[GGA-PBEsol] orthorhombic niobium pentoxide [Pmmn, No. 59]: energy relative to the I4/mmm phase = -134.2 meV per atom
[SevenNet-l3i5 (machine-learned potential)] rutile vanadium dioxide, initial structure: rutile (remark: doubtful: it relaxed to a cell whose proportions differ from the given one's by over 8%): energy relative to the I4/mmm phase = -47.87 meV per atom